the reaction Co(CO)4* → Co(CO)3* + CO* on Co/Si-terminated CoSi(100) by harmonic transition-state theory on r2SCAN+rVV10//rev-vdW-DF2 (remark: the same calculation in rev-vdW-DF2 missed its lab check on barriers; it probably has a faster way to split; no saddle was found on the path; the slab's lower magnetic state isn't used; a reactant or product has no intact minimum) => log10 of the backward rate constant in s⁻¹ (300 °C, per site at unit coverages) -1.5
surface reaction H2O(ads) + O(ads) → 2 OH(ads) on Mo(110) by harmonic transition-state theory on rev-vdW-DF2 (remark: this method missed its lab check on barriers) => log10 of the backward rate constant in s⁻¹ (300 °C, per site at unit coverages) 8.9
elementary step Ti(CH3)Cl3* → TiCl3* + CH3* over the Si termination of C49-TiSi2(021) indexed with a < c < b by harmonic transition-state theory on optB88-vdW//rev-vdW-DF2 (remark: the same calculation in rev-vdW-DF2 missed its lab check on barriers; the surface itself rearranges; DFT didn't follow the whole path) => log10 of the backward rate constant in s⁻¹ (300 °C, per site at unit coverages) -6.7
dissociation of Mo(NH3)F6* into MoF6* and NH3* on Mo/N-terminated β-Mo2N(001) by harmonic transition-state theory on RPBE//rev-vdW-DF2 (remark: the program warned about an electronic state; a lower minimum than the products' lies just after the saddle) => log10 of the backward rate constant in s⁻¹ (300 °C, per site at unit coverages) 8.1